| Compound | Space group | System | Method | Remark | Energy difference ΔE with respect to the P3m1 phase [meV/atom] |
|---|---|---|---|---|---|
| zinc-blende GeC | F-43m | - | WC | doubtful: it includes the strain energy of another functional's geometry | -0.36 |
| 2H-SiC | P63mc | - | Tersoff (force field) | - | -0.01 |
| ordered ZnS0.5Se0.5 | P-4m2 | - | PBE+D3 | - | -7.20 |
| ordered Cd0.5Zn0.5S | R3m | - | rSCAN | doubtful: it includes the strain energy of another functional's geometry | -0.49 |
| LiSbS2 | C2/c | - | WC | - | -133.3 |
| B2 TiCu | Pm-3m | started as CsCl type | AM05 | doubtful: it includes the strain energy of another functional's geometry | -118.8 |
| BiScO3 | Pnma | - | DFT (PBEsol) | - | -165.1 |
| Ga2AsBi | P-4m2 | - | PBE+D3 | doubtful: it includes the strain energy of another functional's geometry | -23.54 |
| ZnSnAs2 | P-4m2 | - | WC | doubtful: it includes the strain energy of another functional's geometry | -43.39 |
| ScAlN2 | I41/amd | - | MACE-MPA-0 (machine-learned potential) | - | 15.26 |
| 4H-ZnS | - | - | MACE-MPA-0 (machine-learned potential) | - | 1.30 |
| NaSbTe2 | P4/mmm | - | PET-OMat-S (machine-learned potential) | - | -14.08 |
| CuPt-ordered In2PAs | R3m | - | PBE+D3 | - | -7.78 |
| CuAu-type In0.5Ga0.5As | - | - | PBE+D3 | - | -19.75 |
| RuCo | Pm-3m | - | MACE-MPA-0 (machine-learned potential) | - | 203.7 |
| CuIn | Pm-3m | - | r2SCAN+D3(BJ) | doubtful: it includes the strain energy of another functional's geometry | -94.08 |